Simulation summary

At the r²SCAN on HSE06 geometries level, Mn on Mg's site in MgO (Fm-3m) (charge 0, spin 5/2, about Oh symmetry, nucleus: Mg with 6 O at 2.06 to 2.11 Å, 4.22 Å from the atom with the most spin, mean of 6 alike) shows a ²⁵Mg quadrupolar coupling constant CQ of -1.97 MHz and a N↑ − N↓ in the atom's Voronoi cell of 0.004 electrons.